Calculated properties

Q: What does rev-vdW-DF2 give for the surface reaction CH₃C(CH₃)CH₃_ads → CH₃C(CH₂)CH₃_ads + H_ads on RuAl(110), Al/Ru termination (remark: this method missed its lab check)?
A: The reaction barrier measured from the adsorbed reactant is 0.01 eV.